Compound & Space group & Method & Result \\
\hline
monoclinic Bi$_3$SbS$_6$ & P2$_1$/m, no. 11 & HSE & calculated smallest direct band-gap energy E$_g$,dir 1.74 eV \\
rhombohedral Ge$_2$(SO$_3$)(SeO$_3$)$_3$ & R$\bar{3}$, no. 148 & HSE & calculated smallest direct band-gap energy E$_g$,dir 4.67 eV; calculated band gap in the presence of spin-orbit coupling 4.67 eV \\
monoclinic Ba$_3$In$_8$Al$_6$Si$_6$O$_{35}$F$_2$ & C2, no. 5 & HSE & calculated smallest direct band-gap energy E$_g$,dir 3.60 eV; calculated band gap in the presence of spin-orbit coupling 3.59 eV \\
rhombohedral Bi$_3$B$_4$Br$_5$ & R3, no. 146 & HSE & calculated smallest direct band-gap energy E$_g$,dir 1.71 eV \\
monoclinic CaHg$_2$O$_2$ (calcium mercury oxide) & C2/m, no. 12 & HSE & calculated smallest direct band-gap energy E$_g$,dir 2.48 eV \\
LiGaBr4 & I-4 & HSE & calculated smallest direct band-gap energy E$_g$,dir 5.03 eV; calculated band gap in the presence of spin-orbit coupling 4.88 eV \\
Cs6KBi3F20 & Fmm2 & HSE & calculated smallest direct band-gap energy E$_g$,dir 2.13 eV; calculated band gap in the presence of spin-orbit coupling 1.96 eV \\
cubic Nb$_3$Ir$_4$Al$_2$Sb$_3$ (niobium iridium aluminum antimonide) & P$\bar{4}$3m, no. 215 & r2SCAN+rVV10 & calculated smallest direct band-gap energy E$_g$,dir 0.60 eV \\
cubic Cs$_2$NaLuH$_6$ (cesium sodium lutetium hydride) & Fm$\bar{3}$m, no. 225 & HSE & calculated smallest direct band-gap energy E$_g$,dir 4.23 eV; calculated band gap in the presence of spin-orbit coupling 4.18 eV \\
NaGe3P3 & P4/m & r2SCAN+rVV10 & calculated smallest direct band-gap energy E$_g$,dir 1.67 eV \\
trigonal Be$_4$Se$_3$S & P3m1, no. 156 & HSE & calculated smallest direct band-gap energy E$_g$,dir 4.87 eV; calculated band gap in the presence of spin-orbit coupling 3.90 eV; density 3.87 g/cm3; E$_{hull}$ (compound itself excluded from the hull) 21 meV atom⁻¹ \\
orthorhombic KAlP$_2$ (potassium aluminum phosphide) & P2$_1$2$_1$2$_1$, no. 19 & HSE & calculated smallest direct band-gap energy E$_g$,dir 2.49 eV; density 2.10 g/cm3; E$_{hull}$ (compound itself excluded from the hull) 24 meV atom⁻¹ \\